formula, case, method, remark, effective correlation energy U [eV]
interstitial oxygen in amorphous InGaZnO4, "at a site where it rests at charge 0 as a peroxide ion, with O bonded to Ga at 1.85 Å, In at 2.28 Å, In at 2.29 Å, and O bonded to Zn at 1.96 Å, In at 2.22 Å", HISS, "a learned potential made the glass; not checked against measurements, and a related check on crystals missed; a single hole may be bound too weakly; one site in one model", -1.07